DFT results

| formula | symmetry | case | theory | remark | result |
|---|---|---|---|---|---|
| Mg2Hg2TeSe3 | R3m | substitutional P impurity at the Se site (site 2 of 3), 1 in 12 | DFT-LDA | doubtful: it includes the strain energy of another functional's geometry | substitution energy 1.68 eV |
| BaCu2Ga | R-3m | (11-20) surface plane, 8.7 Å film | DFT (PBE) | - | density of states within about 0.2 eV of the Fermi level 0.701 states/eV per atom |
| ZrTa3C4 | Pm-3m | - | DFT (PBEsol) | - | volume 11.3 Å³/atom |
| Al3InP2As2 | Fmm2 | - | DFT (PBE) | - | density 3.613 g/cm³; mean distance to the nearest neighbour 2.439 Å; lattice constant a 8.083 Å; lattice constant b 8.108 Å; lattice constant c 11.43 Å; mean distance from In to its 4 nearest neighbours 2.607 Å |